Calculated properties

According to DD-PBE0 on HSE06 geometries, the Ag–Mg complex (Ag_Zn–Mg_Zn) in zincite (OZn) (charge +1, spin 1, about C1 symmetry, nucleus: Zn with 4 O at 1.95 to 2.03 Å, 3.31 Å from the atom with the most spin) has a quadrupole coupling constant of ⁶⁷Zn of 13.2 MHz and a local spin population from Voronoi analysis of 0.003 electrons.